According to transition-state theory on r2SCAN+rVV10, the reaction O-H* + Ru(chd)(CO)3 → O-Ru(CO)3(chd·H)* (Ru(chd)(CO)3 = tricarbonyl(1,3-cyclohexadiene)ruthenium) at a full inhibitor layer of bis(dimethylamino)dimethylsilane (bound by SiMe2(NMe2)2 + H* → SiC4H12N* + C2H7N; 0.7 per nm²) on model SiOCH: methylated a-SiO2, 2.8 Si-CH3 nm⁻², 1.4 OH nm⁻² (10 Pa gas pressure, 1.45 nm² cell) (remark: not checked against measurements; from a constrained structure, not a true saddle; one patch of a glass that a learned potential made; the final products' energy is unknown; the slab may have a lower form; with estimated vibrations) has a log10 of the net rate per site in s⁻¹, ignoring competing reactions (150 °C) of -36.0, a log10 of the net rate per site in s⁻¹, ignoring competing reactions (250 °C) of -29.6 and a log10 of the net rate per site in s⁻¹, ignoring competing reactions (350 °C) of -25.3.